DFT results

r2SCAN on r2SCAN+rVV10 geometries gives a free-standing (110) film of 4 cation layers cut from rutile (P42/mnm) TiO2 (2×1 cell, with 2 × (O added as a peroxide) on each face per 38 Å² cell) (remark: not checked against measurements; these methods wrongly put other TiO2 phases below rutile) an energy relative to the bulk rutile (P42/mnm) phase and free O2 at 0 K of 432.2 meV per cation.